We ran r²SCAN on Pb₄HgSTe₄ in I4mm, No. 107 and found that its mass per unit volume is 8.022 g/cm3, its avg. NN distance rNN is 3.059 angstrom, its a is 4.468 angstrom, its unit-cell edge length c is 32.60 angstrom and its average Hg-site bond length (first coordination sphere) is 3.082 angstrom.